DFT results

With r²SCAN, we obtain for Pd₂Ni₂Zr₂HfSb₄ in Pm (remark: metallic, and in good metals electrons carry most of the heat) a K/G of 2.92, a longitudinal speed of sound of 4.31 km s⁻¹, a shear sound velocity of 2.09 km s⁻¹, a Debye sound velocity vD of 2.35 km s⁻¹, a Debye temperature of 258 K and a minimum lattice thermal conductivity of 0.64 W/(m·K). With r²SCAN, we obtain for Al₂ZnMg₆ in P6̄2m an unscreened Drude plasma frequency ħω_p of 6.61 eV, a minimum unscreened ħω_p over polarizations of 5.97 eV, a lowest bulk plasmon energy of 12.17 eV, a localized surface plasmon resonance quality factor −ε1/ε2 at 633 nm of 1.3, an αs (opaque sample) of 18 % and a daylight transmittance of a 10 nm film of 14 %. With r²SCAN, we obtain for FeMn₂Ge in P4/mmm a nearest-neighbour bond length d(Mn–Fe) of 2.62 Å and a nearest-neighbour bond length d(Mn–Ge) of 2.62 Å. With r²SCAN, we obtain for SnCu₅Ni₆ in Cmmm a plasma frequency of 5.15 eV, a Fermi velocity vF (rms) of 4.44 ×10⁵ m/s, a ρ0λ product of 9.01 ×10⁻¹⁶ Ω m², a ħω_p,min of 4.86 eV, a maximum Drude plasma frequency of 5.58 eV and an electrical resistivity times electron mean free path (ρ·λ) for transport along the best axis of 8.10 ×10⁻¹⁶ Ω m². Calculations on Ba2FeS3 in Pnma with r2SCAN+rVV10 yield a hole mass parallel to the c-axis of 7.0 m_e, a hole effective mass along the a axis of 11 m_e and a hole effective mass along the b axis of 15 m_e. With r²SCAN, we obtain for Ti3NbGa2 in P-3m1 a plasma frequency of 2.42 eV, a Fermi velocity vF (rms) of 2.35 ×10⁵ m/s, a ρ0λ product of 22.6 ×10⁻¹⁶ Ω m², a ħω_p,min of 2.16 eV, a maximum Drude plasma frequency of 2.87 eV and an electrical resistivity times electron mean free path (ρ·λ) for transport along the best axis of 15.7 ×10⁻¹⁶ Ω m². With r²SCAN, we obtain for Rh₂MgO₄ in Pnma an Eg (r2SCAN, no SOC) of 1.54 eV. With r²SCAN, we obtain for SnPt₄Ba₂As₃ in P4̄m2 a density of states at the Fermi level of 0.57 per eV per atom. Calculations on ReK₅O₆ in C2/m with r²SCAN yield a convex hull distance ΔE_hull of 0.0 meV/atom, a cohesion energy of 4.25 eV atom⁻¹, a density of 4.00 g/cc and a formation energy per atom including spin-orbit coupling of -1.839 eV atom⁻¹. With r²SCAN, we obtain for Pd₇Ca₃Si₄ in C2/m an unscreened Drude plasma frequency ħω_p of 3.12 eV, a minimum unscreened ħω_p over polarizations of 2.59 eV, a lowest bulk plasmon energy of 14.09 eV, a localized surface plasmon resonance quality factor −ε1/ε2 at 633 nm of 0.27, an αs (opaque sample) of 40 % and a daylight transmittance of a 10 nm film of 29 %. With r²SCAN, we obtain for AuBaSF in Cmme an electron effective mass along the a axis of 0.26 m_e, an electron mass parallel to the b-axis of 1.1 m_e and an electron effective mass along c of 1.7 m_e. With r²SCAN, we obtain for Ag3InF7 in Cm a n(F 2p) per atom summed over filled states of 5.6 and a band center ε_2p − EF of occupied F states of -3.97 eV. Calculations on In₃Pd₁₂Zr in P4/mmm with r²SCAN yield a n(Zr 4d) per atom summed over filled states of 2.8, a band center ε_4d − EF of occupied Zr states of -2.99 eV, a n(Pd 4d) per atom summed over filled states of 9.3, a band center ε_4d − EF of occupied Pd states of -2.58 eV, a n(In 5s) per atom summed over filled states of 1.1 and a band center ε_5s − EF of occupied In states of -5.77 eV. With r2SCAN+U, we obtain for Sr2YAlCr2O7 in Ima2 a largest on-site spin moment (sphere-integrated) of 2.76 Bohr magnetons, an average spin splitting in the highest 1 eV of occupied states of 0.010 eV, a mean spin splitting ⟨ΔEs⟩ of the empty bands (lowest 1 eV) of 0.018 eV and an energy difference E_non-AM − EAM between the most stable non-altermagnetic and altermagnetic orders of -0.2 meV per magnetic atom. Calculations on CdAsSe₂Cl in C2/m with r2SCAN+rVV10 yield a formation enthalpy of -0.6 eV atom⁻¹. With r2SCAN+rVV10, we obtain for C₁₆H₁₈ClNO in P1̄ a formation enthalpy of -0.1 eV atom⁻¹. Calculations on Mn5B3 in I4/mcm with r²SCAN yield a mean net atomic charge of Mn from Bader analysis of 0.53 e and a mean net atomic charge of B from Bader analysis of -0.88 e. With r2SCAN+rVV10, we obtain for C6H4Br2ClN in P21/c a Cl quadrupolar coupling constant CQ (absolute value) of 69.8 MHz and a highest zero-field quadrupole resonance frequency of the Cl nuclei of 35.0 MHz. Calculations on Hf4RuZn3 in P4/mmm with r²SCAN yield a plasma frequency of 2.22 eV, a Fermi velocity vF (rms) of 3.59 ×10⁵ m/s, a ρ0λ product of 37.4 ×10⁻¹⁶ Ω m², a ħω_p,min of 2.20 eV, a maximum Drude plasma frequency of 2.23 eV and an electrical resistivity times electron mean free path (ρ·λ) for transport along the best axis of 36.0 ×10⁻¹⁶ Ω m². Calculations on Sr₄SeS₃ in P4/mmm with r2SCAN+rVV10 yield a nearest-neighbour bond length d(Sr–S) of 2.98 Å and a nearest-neighbour bond length d(Sr–Se) of 3.04 Å. Calculations on ZnB12H12 in P-1 with r2SCAN+rVV10 yield a V/N of 9 A^3/atom. With r2SCAN+U, we obtain for Fe3Cr2Sn(PO4)6 in P1 a mean net atomic charge of Fe from Bader analysis of 2.05 e, a mean net atomic charge of Cr from Bader analysis of 1.81 e, a mean net atomic charge of Sn from Bader analysis of 2.75 e, a mean net atomic charge of P from Bader analysis of 3.90 e and a mean net atomic charge of O from Bader analysis of -1.50 e. Calculations on ScRhO3 in P21/c with r²SCAN yield an electron DOS mass mde of 8.7 m_e, an effective density of states at the conduction band edge at 300 K of 6.5e+20 cm^-3, an energy separation to the next conduction band of 0.00 eV, a mh of 2.4 m_e, a hole density-of-states effective mass of 2.3 m_e and an effective density of states in the valence band at 300 K of 8.9e+19 cm^-3. With r2SCAN+rVV10, we obtain for Hf2Zr3P2Te4 in R-3m an ε′(633 nm) of 3.7 and an imaginary part of the dielectric function at 633 nm of 14.